## ordered NbPtSe<sub>1.5</sub>S<sub>0.5</sub>Te<sub>2</sub>, 2D sheet
rSCAN results
remark: doubtful: the cells may differ in a second way, such as a distortion that only some of them made, so their differences needn't come from the stated change
density of states within about 0.4 eV of the Fermi level: 0.426 states/eV per atom

## ordered Hf<sub>0.25</sub>Zr<sub>0.75</sub>Sb<sub>0.5</sub>As<sub>0.5</sub> [P3m1, trigonal], neutral V<sub>Zr</sub> center (site 2 of 3), 32-atom host supercell
r2SCAN results
density of states within about 0.4 eV of the Fermi level: 0.427 states/eV per atom

## Ca<sub>2</sub>NiAgC [P4/mmm, tetragonal], neutral V<sub>Ag</sub> center, 30-atom host supercell
PBEsol results
density of states within about 0.4 eV of the Fermi level: 0.411 states/eV per atom

## ZrIrP [P31m]
HLE17 results
density of states within about 0.4 eV of the Fermi level: 0.571 states/eV per atom

## CrFe<sub>5</sub>Ni<sub>6</sub> [C2/m, monoclinic], neutral Cr<sub>Fe</sub> center (next to 1 Cr, 3 Fe and 8 Ni), 24-atom host supercell
r2SCAN results
remark: doubtful
density of states within about 0.4 eV of the Fermi level: 0.714 states/eV per atom
spin polarisation near the Fermi level: -20.89 %
net spin moment of the cell: 36.02 μB
largest spin moment on one atom: 3.050 μB

## Ta2AgAl3 [P63/mmc]
r2SCAN+SOC results
density of states within about 0.4 eV of the Fermi level: 0.239 states/eV per atom

## Ag3SiTe4 [I-42m], Al substituting for Si, 1 in 5
PBEsol results
density of states within about 0.4 eV of the Fermi level: 0.485 states/eV per atom

## TaRhNi<sub>4</sub> [F-43m, cubic], neutral Ta<sub>Ni</sub> center, 24-atom host supercell
HSE03 results
density of states within about 0.4 eV of the Fermi level: 0.563 states/eV per atom

## La2Pd3InGa4 [C222], Pb substituting for Ga (site 1 of 3), 1 in 12
v2-sregTM results
density of states within about 0.4 eV of the Fermi level: 0.549 states/eV per atom

## anti-CdI2-type dititanium oxide [P-3m1, trigonal], N<sub>O</sub> center, with 5.56% nitrogen
PBEsol results
density of states within about 0.4 eV of the Fermi level: 0.439 states/eV per atom

## ordered CaRhSn<sub>0.5</sub>Si<sub>0.5</sub>N [P2<sub>1</sub>/m, monoclinic]
r2SCAN results
density of states within about 0.4 eV of the Fermi level: 0.216 states/eV per atom

## MgCo<sub>6</sub>Zn<sub>6</sub> [Immm, orthorhombic], neutral Co<sub>Zn</sub> center (site 2 of 3), 26-atom host supercell
HSE06 results
density of states within about 0.4 eV of the Fermi level: 0.252 states/eV per atom
spin polarisation near the Fermi level: 9.86 %
net spin moment of the cell: 22.7 μB
largest spin moment on one atom: 2.046 μB

## ordered HfS<sub>0.25</sub>Se<sub>1.25</sub>Te<sub>0.5</sub> [P3m1, trigonal], neutral Se<sub>Te</sub> center (site 1 of 2), 36-atom host supercell
HSE06+D3(BJ) results
density of states within about 0.4 eV of the Fermi level: 0.095 states/eV per atom

## TiWCoPt [Pmmm, orthorhombic]
PBEsol results
density of states within about 0.4 eV of the Fermi level: 0.874 states/eV per atom

## Sc<sub>3</sub>Pd<sub>2</sub>Zn<sub>7</sub> [C2/m, monoclinic], neutral V<sub>Sc</sub> center (15-fold site), 36-atom host supercell
r2SCAN+SOC results
density of states within about 0.4 eV of the Fermi level: 0.603 states/eV per atom

## Pt<sub>2</sub>Pd<sub>3</sub>Cu [P4/mmm, tetragonal], neutral N<sub>i</sub> center, 54-atom host supercell
r2SCAN results
density of states within about 0.4 eV of the Fermi level: 1.166 states/eV per atom

## ordered In<sub>4.5</sub>Ga<sub>0.5</sub>Sn [P4/mmm, tetragonal], neutral V<sub>Sn</sub> center, 24-atom host supercell
r2SCAN results
density of states within about 0.4 eV of the Fermi level: 0.464 states/eV per atom

## molybdenum diarsenide [C2/m, monoclinic], Se<sub>Mo</sub> center, 1 of 12 replaced
r2SCAN+rVV10 results
density of states within about 0.4 eV of the Fermi level: 0.378 states/eV per atom

## Pd<sub>2</sub>InO<sub>4</sub> [I4<sub>1</sub>/a, tetragonal], neutral H<sub>i</sub> center, 28-atom host supercell
PBEsol results
density of states within about 0.4 eV of the Fermi level: 0.220 states/eV per atom

## L12 VPd<sub>3</sub>, La<sub>V</sub> center, 1 of 8 replaced
PBEsol+SOC results
density of states within about 0.4 eV of the Fermi level: 0.950 states/eV per atom
largest spin moment on one atom: 1.462 μB
largest orbital moment on one atom, in size: 0.020 μB

## lautite (CuAsS)
LDA results
density of states within about 0.4 eV of the Fermi level: 0.107 states/eV per atom

## Sc<sub>5</sub>Si<sub>3</sub> [P6<sub>3</sub>/mcm, hexagonal], Cd<sub>Sc</sub> center (15-fold site), 1 of 20 replaced
LDA results
density of states within about 0.4 eV of the Fermi level: 0.691 states/eV per atom

## molybdenum phosphide [P3m1, trigonal], W<sub>Mo</sub> center, 1 of 18 replaced
HSE06 results
density of states within about 0.4 eV of the Fermi level: 0.319 states/eV per atom

## Ta<sub>4</sub>N<sub>5</sub> [I4/m, tetragonal], Sb<sub>Ta</sub> center, 1 of 16 replaced
HSE06 results
density of states within about 0.4 eV of the Fermi level: 0.140 states/eV per atom

## LaPdTl [P31m, trigonal]
PBEsol results
density of states within about 0.4 eV of the Fermi level: 0.635 states/eV per atom

## A15 V<sub>3</sub>Sn, Sc<sub>Sn</sub> center, 1 of 8 replaced
vdW-DF2 results
density of states within about 0.4 eV of the Fermi level: 1.357 states/eV per atom

## Au [Fm-3m]
r2SCAN results
density of states within about 0.4 eV of the Fermi level: 0.278 states/eV per atom

## LaInAl [P31m, trigonal], Ag<sub>In</sub> center, 1 of 9 replaced
r2SCAN results
density of states within about 0.4 eV of the Fermi level: 0.560 states/eV per atom

## LaAg2Al2 [I4/mmm]
HSEsol+SOC results
density of states within about 0.4 eV of the Fermi level: 0.495 states/eV per atom

## NiSiP<sub>2</sub> [P3m1, trigonal], Sn<sub>Si</sub> center, with 25% tin
r2SCAN results
density of states within about 0.4 eV of the Fermi level: 0.367 states/eV per atom

## TiMo<sub>3</sub>S<sub>2</sub>Se<sub>6</sub> [P3m1, trigonal], Ta<sub>Mo</sub> center (site 2 of 3), 1 of 12 replaced
r2SCAN+rVV10 results
density of states within about 0.4 eV of the Fermi level: 0.209 states/eV per atom

## Ti<sub>3</sub>Pd<sub>5</sub> [P4/mmm, tetragonal], Be<sub>Pd</sub> center (next to 2 Pd and 8 Ti), with 20% beryllium
HSE12s results
density of states within about 0.4 eV of the Fermi level: 0.381 states/eV per atom